Q: What does SCAN give for Sn$_2$GeSi$_{21}$ [Cm, monoclinic] (remark: doubtful: it includes the strain energy of another functional's geometry)?
A: The ΔH$_{mix}$ relative to SnSi$_7$ (Cm) and GeSi$_7$ (Cm) is -1.865 meV per atom.